Formula, Symmetry, System, Method, Remark, Result
trigonal Sc2TaC2Br, "P-3m1, #164", -, DFT (r2SCAN), -, mass density 7.09 g/cm3; energy relative to the most stable decomposition products 33 meV per atom; E_coh 6.48 eV atom⁻¹; density of states at the Fermi level 0.25 per eV per atom
rhombohedral Cs2V3Sn2Sb3, "R-3m, #166", -, r2SCAN+rVV10, -, computed energy gap 0.00 eV
tetragonal Ac5OsS4, "I4/m, #87", -, DFT (r2SCAN), -, net spin moment 0.18 Bohr magnetons per atom
tetragonal LiIn2GaSb2Te2, "P-4m2, #115", -, r2SCAN+rVV10, -, mass density 5.22 g/cm3; energy relative to the most stable decomposition products 14 meV per atom; E_coh 3.03 eV atom⁻¹
rhombohedral RbBiSe2, "R-3m, #166", -, r2SCAN+rVV10, -, formation energy -0.91 eV atom⁻¹
double perovskite Ba2MgMoO6, -, "(110) surface, on: anion", r2SCAN+U, -, energy of adsorption Ead of H bound to an anion -0.75 eV
rhombohedral Lu7Zr8N16, "R-3m, #166", -, DFT (PBEsol), -, bulk modulus B 212 GPa
hexagonal SrZnSi, "P6_3/mmc, #194", (10-13) surface, DFT (r2SCAN), -, surface energy per unit area 0.98 J/m2
tetragonal MgCdSe2, "P-4m2, #115", "(100) surface, against: water", "HSE06, as a correction to r2SCAN+rVV10", from the mean of two faces 0.3 eV apart, HSE06 ionisation potential (IP) 6.56 eV; HSE06 electron affinity 3.97 eV
orthorhombic Ac2Ti2O7, "Cmc2_1, #36", -, DFT (r2SCAN), -, net spin moment 0.00 Bohr magnetons per atom
ε-tricopper antimonide, "Pmmn, #59", (001) surface, RPBE, -, energy of oxygen adsorption with the revised Perdew–Burke–Ernzerhof (RPBE) functional 1.25 eV
trigonal AgZr6C3S6, "P-31m, #162", -, DFT (r2SCAN), -, net spin moment 0.00 Bohr magnetons per atom
cubic ReAs, "P2_13, #198", -, hybrid DFT (HSE06), -, computed minimum direct energy gap 1.69 eV; computed band-gap energy (incl. SOC) 0.91 eV
cubic RbCuTe, "P2_13, #198", -, DFT (PBEsol), -, formation energy -0.48 eV atom⁻¹
Heusler LiNi2Ge, -, no spin, DFT (r2SCAN), -, volume 11.1 Å^3/atom
tetragonal gold(III) phosphate (AuPO4), "P4/n, #85", -, hybrid DFT (HSE06), -, computed energy gap 3.31 eV